Computed values

[LAK ΔSCF on r²SCAN geometries] a-Ga-Zn-O (cation ratio Ga:Zn = 1:5), Zn atom (neighbours O at 1.93, 1.95 and 2.03 Å; H at 1.64 Å; nearest metal Zn at 2.58 Å; 1.64 Å from the defect) at interstitial H (charge -1; as H on metal; nearest metals Zn at 1.6 Å, Zn at 1.7 Å, Zn at 3.1 Å, Zn at 3.5 Å and Ga at 3.5 Å) (remark: not checked against measurements; a learned potential made the glass; usually not the lowest form at this charge; includes a lasting rearrangement of the glass; without the cell's charged background, about 0.2 eV higher per unit of positive charge): ΔE_B(Zn 2p) with respect to the pristine-film Zn average = -0.05 eV